DFT results

formula & symmetry & system & functional & result \\
\hline
Ti3Al4C6 & R-3m & (0001) surface, ending in Al over C & r2SCAN & outward relaxation of surface Al atoms relative to the slab center -0.07 Å \\
Fe2Pt3 & Fdd2 & (100) surface, ending in Pt over Fe & r2SCAN & outward relaxation of surface Pt atoms relative to the slab center -0.13 Å \\
BaHg & Pm-3m & (110) surface, ending in BaHg over BaHg & r2SCAN & outward relaxation of surface Ba atoms relative to the slab center 0.03 Å; outward relaxation of surface Hg atoms relative to the slab center -0.24 Å \\
La$_2$Ni$_2$Al & No. 15 & (100) surface plane, top layer La, then Ni & r2SCAN & outward relaxation of surface La atoms relative to the slab center 0.18 Å \\
antiperovskite La$_3$AlC & - & (110) surface plane, top layer half a layer of La, then LaAlC & r2SCAN & outward relaxation of surface La atoms relative to the slab center -0.52 Å \\
K2Co(CO3)2·4H2O & P21/c & (10-2) surface, ending in H over K & r2SCAN+U+rVV10 & outward relaxation of surface H atoms relative to the slab center -0.22 Å \\
TaV2C & Cmcm & (100) surface, ending in TaV2C over TaV2C & r2SCAN & outward relaxation of surface Ta atoms relative to the slab center -0.16 Å; outward relaxation of surface C atoms relative to the slab center -0.17 Å; outward relaxation of surface V atoms relative to the slab center 0.03 Å \\
NaTbP2S6 & P-1 & (011) surface, ending in S over Na & r2SCAN & outward relaxation of surface S atoms relative to the slab center -0.13 Å \\
Cu$_2$CdGeSe$_2$S$_2$ & No. 5 & (001) surface plane, top layer half a layer of Cd, then Se & r2SCAN & outward relaxation of surface Cd atoms relative to the slab center -0.98 Å \\
ZnMoO4 & P-1 & (010) surface, ending in O over 2 O and Mo & r2SCAN & outward relaxation of surface O atoms relative to the slab center 0.33 Å \\
6H-perovskite Ba$_3$CaSb$_2$O$_9$ & - & (001) surface plane, top layer half a layer of Ca, then O & r2SCAN & outward relaxation of surface Ca atoms relative to the slab center -0.26 Å \\
Co2TiGa & Fm-3m & (110) surface, ending in Co2TiGa over Co2TiGa & r2SCAN & outward relaxation of surface Co atoms relative to the slab center -0.07 Å; outward relaxation of surface Ga atoms relative to the slab center 0.06 Å; outward relaxation of surface Ti atoms relative to the slab center -0.05 Å \\
ZrCu4Ag & F-43m & (100) surface, ending in half a plane of Ag over 2 Cu & r2SCAN & outward relaxation of surface Ag atoms relative to the slab center -0.22 Å \\
NbBO$_4$ & No. 141 & (110) surface plane, top layer 2 O, then NbB & r2SCAN & outward relaxation of surface O atoms relative to the slab center 0.10 Å \\
cubic Laves phase YCo2 & Fd-3m & (100) surface, ending in half a plane of Co over Y & r2SCAN & outward relaxation of surface Co atoms relative to the slab center -0.26 Å \\
Na2BeGeO4 & P21/c & (10-2) surface, ending in Na over O & r2SCAN & outward relaxation of surface Na atoms relative to the slab center -0.15 Å \\
Zr$_6$CuO & No. 2 & (1$\bar{1}$2) surface plane, top layer Zr, then Zr$_4$CuO & r2SCAN & outward relaxation of surface Zr atoms relative to the slab center -0.01 Å \\
LaAl$_4$ & No. 139 & (001) surface plane, top layer half a layer of La, then Al & r2SCAN & outward relaxation of surface La atoms relative to the slab center -0.46 Å \\
La$_3$AgGeS$_7$ & No. 173 & (10$\bar{1}$0) surface plane, top layer S, then S and La & r2SCAN & outward relaxation of surface S atoms relative to the slab center -0.03 Å \\
Y$_2$Mo$_4$O$_{15}$ & No. 14 & (100) surface plane, top layer half a layer of O, then O and MoO & r2SCAN & outward relaxation of surface O atoms relative to the slab center 0.25 Å \\
V$_8$Zn & No. 139 & (101) surface plane, top layer 3 V, then V$_2$Zn & r2SCAN & outward relaxation of surface V atoms relative to the slab center -0.12 Å \\
GeF$_2$ & No. 19 & (010) surface plane, top layer half a layer of Ge, then F, F, F, F, 2 Ge and F & r2SCAN+rVV10 & outward relaxation of surface Ge atoms relative to the slab center -0.24 Å \\
D022 VPd$_3$ & No. 139 & (101) surface plane, top layer half a layer of Pd, then Pd and V & r2SCAN & outward relaxation of surface Pd atoms relative to the slab center -0.07 Å \\
CuAl2-type Zr$_2$Ni & - & (101) surface plane, top layer Zr, then Ni & r2SCAN & outward relaxation of surface Zr atoms relative to the slab center -0.09 Å \\